## cubic Sn₄Ir₄Ca₃ (space group I-43m)
DFT (r2SCAN) results
unscreened free-carrier plasma energy ħω_p: 2.14 eV
lowest bulk plasmon energy: 12.30 eV
αs (opaque sample): 53 %
T_vis of a 10 nm film: 35 %
interband ε2 averaged over 800–2500 nm: 24

## rhombohedral Ga₂ZnMg₄ (space group R-3m)
DFT (r2SCAN) results
unscreened free-carrier plasma energy ħω_p: 6.01 eV
smallest eigenvalue of the unscreened plasma frequency tensor: 5.93 eV
lowest bulk plasmon energy: 12.36 eV
localized surface plasmon resonance quality factor −ε1/ε2 at 633 nm: 0.50
αs (opaque sample): 29 %
T_vis of a 10 nm film: 11 %

## tetragonal Pt₄Mg₂SrGe₄ (space group I-42m)
DFT (r2SCAN) results
unscreened free-carrier plasma energy ħω_p: 3.17 eV
smallest eigenvalue of the unscreened plasma frequency tensor: 2.95 eV
lowest bulk plasmon energy: 15.56 eV
αs (opaque sample): 53 %
T_vis of a 10 nm film: 24 %
hyperbolic window width: 0.00 eV

## hexagonal Nb₃CaS₆ (space group P6₃22)
DFT (r2SCAN) results
unscreened free-carrier plasma energy ħω_p: 2.12 eV
smallest eigenvalue of the unscreened plasma frequency tensor: 0.93 eV
lowest bulk plasmon energy: 0.77 eV
interband transition threshold: 1.96 eV
energy width of the transparent range above the plasmon: 1.19 eV
αs (opaque sample): 70 %

## tetragonal Co₂CeGe₂ (space group I4/mmm)
DFT (r2SCAN) results
unscreened free-carrier plasma energy ħω_p: 3.66 eV
smallest eigenvalue of the unscreened plasma frequency tensor: 3.42 eV
lowest bulk plasmon energy: 15.91 eV
αs (opaque sample): 49 %
T_vis of a 10 nm film: 37 %
hyperbolic window width: 0.00 eV

## orthorhombic IrNb₂Ta (space group Ama2)
DFT (r2SCAN) results
unscreened free-carrier plasma energy ħω_p: 3.97 eV
lowest bulk plasmon energy: 16.70 eV
localized surface plasmon resonance quality factor −ε1/ε2 at 633 nm: 0.04
αs (opaque sample): 35 %
T_vis of a 10 nm film: 11 %
hyperbolic window width: 0.00 eV

## tetragonal IrRhBaGe₂ (space group I-4m2)
DFT (r2SCAN) results
unscreened free-carrier plasma energy ħω_p: 3.07 eV
smallest eigenvalue of the unscreened plasma frequency tensor: 2.60 eV
lowest bulk plasmon energy: 12.42 eV
αs (opaque sample): 51 %
T_vis of a 10 nm film: 33 %
hyperbolic window width: 0.00 eV

## tetragonal VNbB (space group I4/mmm)
DFT (r2SCAN) results
unscreened free-carrier plasma energy ħω_p: 4.79 eV
smallest eigenvalue of the unscreened plasma frequency tensor: 3.66 eV
lowest bulk plasmon energy: 8.63 eV
αs (opaque sample): 40 %
T_vis of a 10 nm film: 18 %
hyperbolic window width: 0.00 eV

## hexagonal Ga₃IrCa₂ (space group P6₃/mmc)
DFT (r2SCAN) results
unscreened free-carrier plasma energy ħω_p: 3.67 eV
smallest eigenvalue of the unscreened plasma frequency tensor: 3.42 eV
lowest bulk plasmon energy: 14.23 eV
αs (opaque sample): 47 %
T_vis of a 10 nm film: 23 %
hyperbolic window width: 0.00 eV

## Sr2AuIn7 (space group P4mm)
DFT (r2SCAN) results
unscreened free-carrier plasma energy ħω_p: 4.44 eV
smallest eigenvalue of the unscreened plasma frequency tensor: 2.24 eV
lowest bulk plasmon energy: 10.96 eV
localized surface plasmon resonance quality factor −ε1/ε2 at 633 nm: 0.15
αs (opaque sample): 36 %
T_vis of a 10 nm film: 18 %

## Mg3Au2Zn2P4 (space group P-3m1)
DFT (r2SCAN) results
unscreened free-carrier plasma energy ħω_p: 1.90 eV
smallest eigenvalue of the unscreened plasma frequency tensor: 1.16 eV
lowest bulk plasmon energy: 17.05 eV
αs (opaque sample): 61 %
T_vis of a 10 nm film: 33 %
hyperbolic window width: 0.00 eV

## orthorhombic In₅AuPd₆ (space group Immm)
DFT (r2SCAN) results
unscreened free-carrier plasma energy ħω_p: 7.09 eV
smallest eigenvalue of the unscreened plasma frequency tensor: 6.90 eV
lowest bulk plasmon energy: 11.32 eV
localized surface plasmon resonance quality factor −ε1/ε2 at 633 nm: 1.3
αs (opaque sample): 28 %
T_vis of a 10 nm film: 56 %

## tetragonal Pt₃NiCa₂As₄ (space group P-4m2)
DFT (r2SCAN) results
unscreened free-carrier plasma energy ħω_p: 3.93 eV
smallest eigenvalue of the unscreened plasma frequency tensor: 3.25 eV
lowest bulk plasmon energy: 16.94 eV
localized surface plasmon resonance quality factor −ε1/ε2 at 633 nm: 0.48
αs (opaque sample): 43 %
T_vis of a 10 nm film: 45 %

## orthorhombic Pt₂Y₇S₂ (space group Imm2)
DFT (r2SCAN) results
unscreened free-carrier plasma energy ħω_p: 2.02 eV
smallest eigenvalue of the unscreened plasma frequency tensor: 1.02 eV
lowest bulk plasmon energy: 14.06 eV
αs (opaque sample): 52 %
T_vis of a 10 nm film: 39 %
hyperbolic window width: 0.00 eV

## Ti8In4CN3 (space group P-3m1)
DFT (r2SCAN) results
unscreened free-carrier plasma energy ħω_p: 2.84 eV
smallest eigenvalue of the unscreened plasma frequency tensor: 1.97 eV
lowest bulk plasmon energy: 14.37 eV
αs (opaque sample): 47 %
T_vis of a 10 nm film: 22 %
hyperbolic window width: 0.00 eV

## orthorhombic InAg₃Ba₃ (space group Cmcm)
DFT (r2SCAN) results
unscreened free-carrier plasma energy ħω_p: 2.30 eV
smallest eigenvalue of the unscreened plasma frequency tensor: 1.75 eV
lowest bulk plasmon energy: 7.95 eV
localized surface plasmon resonance quality factor −ε1/ε2 at 633 nm: 0.65
αs (opaque sample): 39 %
T_vis of a 10 nm film: 38 %

## hexagonal Cu₉Mg₂Sm (space group P6₃/mmc)
DFT (r2SCAN) results
unscreened free-carrier plasma energy ħω_p: 4.15 eV
smallest eigenvalue of the unscreened plasma frequency tensor: 3.40 eV
lowest bulk plasmon energy: 9.51 eV
localized surface plasmon resonance quality factor −ε1/ε2 at 633 nm: 1.5
αs (opaque sample): 23 %
T_vis of a 10 nm film: 38 %

## rhombohedral La₃Ba₅Se₈ (space group R-3m)
r2SCAN+rVV10 results
unscreened free-carrier plasma energy ħω_p: 3.42 eV
lowest bulk plasmon energy: 1.42 eV
energy width of the transparent range above the plasmon: 0.00 eV
αs (opaque sample): 68 %
T_vis of a 10 nm film: 92 %
hyperbolic window width: 0.00 eV

## monoclinic Au₄CuHf (space group C2/m)
DFT (r2SCAN) results
unscreened free-carrier plasma energy ħω_p: 5.15 eV
smallest eigenvalue of the unscreened plasma frequency tensor: 4.48 eV
αs (opaque sample): 45 %
T_vis of a 10 nm film: 32 %
hyperbolic window width: 0.00 eV
interband ε2 averaged over 800–2500 nm: 22

## BaPd6Ge4 (space group P-6m2)
DFT (r2SCAN) results
unscreened free-carrier plasma energy ħω_p: 3.63 eV
smallest eigenvalue of the unscreened plasma frequency tensor: 2.95 eV
lowest bulk plasmon energy: 13.08 eV
localized surface plasmon resonance quality factor −ε1/ε2 at 633 nm: 0.06
αs (opaque sample): 41 %
T_vis of a 10 nm film: 32 %

## tetragonal VZrGe (space group P4/nmm)
DFT (r2SCAN) results
unscreened free-carrier plasma energy ħω_p: 3.21 eV
smallest eigenvalue of the unscreened plasma frequency tensor: 1.94 eV
lowest bulk plasmon energy: 17.97 eV
αs (opaque sample): 45 %
T_vis of a 10 nm film: 21 %
hyperbolic window width: 0.00 eV

## Ti4MoCo3 (space group P4/mmm)
DFT (r2SCAN) results
unscreened free-carrier plasma energy ħω_p: 4.17 eV
smallest eigenvalue of the unscreened plasma frequency tensor: 3.38 eV
lowest bulk plasmon energy: 15.08 eV
αs (opaque sample): 42 %
T_vis of a 10 nm film: 17 %
hyperbolic window width: 0.00 eV

## tetragonal FeLaGe₃ (space group I4mm)
DFT (r2SCAN) results
unscreened free-carrier plasma energy ħω_p: 3.35 eV
lowest bulk plasmon energy: 15.62 eV
αs (opaque sample): 44 %
T_vis of a 10 nm film: 18 %
hyperbolic window width: 0.00 eV
interband ε2 averaged over 800–2500 nm: 32

## trigonal YBa₂S₃ (space group P-3m1)
r2SCAN+rVV10 results
unscreened free-carrier plasma energy ħω_p: 3.12 eV
smallest eigenvalue of the unscreened plasma frequency tensor: 1.87 eV
lowest bulk plasmon energy: 1.67 eV
interband transition threshold: 0.33 eV
energy width of the transparent range above the plasmon: 1.68 eV
αs (opaque sample): 62 %